- Pt2RhSc (C2/m, monoclinic): HSE06 electronic DOS in a window of about ±0.4 eV centered on the Fermi energy 0.596 states/eV per atom
- BiCsSn (10-10) surface (P63mc, hexagonal), 7.9 Å film: r2SCAN work function Φ 3.20 eV
- ZnGa4As4S (R3m), (11-20) surface, 6.0 Å film: r2SCAN ionization potential 5.37 eV
- Sc3Pd2Ge4 (C2/m): r2SCAN+D3(BJ)-ATM electronic DOS in a window of about ±0.4 eV centered on the Fermi energy 0.367 states/eV per atom
- Pt2Pu (Fd-3m, cubic), neutral Pu vacancy (V_{Pu}), 24-atom cell: PBEsol+SOC electronic DOS in a window of about ±0.4 eV centered on the Fermi energy 1.915 states/eV per atom, cell spin magnetic moment 32.21 μB, highest spin magnetic moment among all atomic sites 4.640 μB, maximum absolute site-resolved orbital moment m_orb 2.889 μB
- Co4CN (Fdd2): PBEsol E_form -0.05 eV per atom
- Rh6Sc5Zr (C2/m, monoclinic), Rh-site Pd (Pd_{Rh}) (next to 6 Sc and 2 Zr), 1 in 18: SevenNet-l3i5 (machine-learned potential) substitutional energy 0.28 eV
- AlAs2In3Sb2 (C2, monoclinic): r2SCAN cell length a 8.783 Å, b 12.45 Å, length of lattice vector c 6.225 Å
- AgIrScZr (F-43m, cubic): PBEsol E_form -0.54 eV per atom
- rutile vanadium(IV) oxide (101) surface, 7.2 Å film: WC (remark: doubtful: it includes the strain energy of another functional's geometry) specific surface energy 1.18 J m⁻²
- La4IrO7 (C2/m): PBEsol electronic DOS in a window of about ±0.4 eV centered on the Fermi energy 0.196 states/eV per atom
- Mg2Si (dimagnesium silicide) (P-62m, hexagonal), neutral native Si interstitial (Si_{i}), 54-atom cell: HSE06 electronic DOS in a window of about ±0.4 eV centered on the Fermi energy 0.097 states/eV per atom
- Zr6VSb2 (P31m), neutral Zr vacancy (11-fold site), 27-atom cell, from the pure elements: LDA (remark: doubtful: it includes the strain energy of another functional's geometry) formation energy 3.02 eV
- Mg7AlPt4 (C2), middle pair: r2SCAN electronic DOS in a window of about ±0.4 eV centered on the Fermi energy 0.318 states/eV per atom
- Ag3CaGa2 (P6/mmm, hexagonal), neutral Ga vacancy (V_{Ga}), 36-atom cell: r2SCAN electronic DOS in a window of about ±0.4 eV centered on the Fermi energy 0.369 states/eV per atom
- Fr2HgF2Cl2 (I4/mmm), (100) surface, 12.4 Å film: PBEsol ionization potential 5.38 eV
- Nb8Ru (I4/mmm), (101) surface, 9.2 Å film: WC electronic DOS in a window of about ±0.2 eV centered on the Fermi energy 1.031 states/eV per atom
- FeGeOS (010) surface (P212121, orthorhombic), 3.6 Å film: HISS highest spin magnetic moment among all atomic sites 1.775 μB
- F3LiNi (R-3, rhombohedral), neutral Ni-on-Li antisite defect (Ni_{Li}), 40-atom cell: WC (remark: doubtful: the moment doesn't fit the electron count, so bands are partly filled on this k-mesh) cell spin magnetic moment 1.526 μB, highest spin magnetic moment among all atomic sites 1.593 μB
- Pb7Se6Te (C2/m), (100) surface, 13.6 Å film: HSE06 calculated minimum direct band gap 1.390 eV
- AlCTa2 (11-20) surface (R3m, rhombohedral), 4.6 Å film: HSE06 electronic DOS in a window of about ±0.2 eV centered on the Fermi energy 0.351 states/eV per atom
- SrCd2 (Imma), (110) surface, 4.3 Å film: SOGGA (remark: doubtful) electronic DOS in a window of about ±0.2 eV centered on the Fermi energy 0.455 states/eV per atom
- Al5Ru6Ta (Cmmm, orthorhombic), neutral Ru vacancy (V_{Ru}) (next to 7 Al, 6 Ru and 1 Ta), 36-atom cell, from the pure elements: r2SCAN formation energy 2.11 eV
- Cu4Mg3Zr (R-3m, rhombohedral): PBEsol min. optical phonon freq. at Γ (imag. as negative) 86.46 cm-1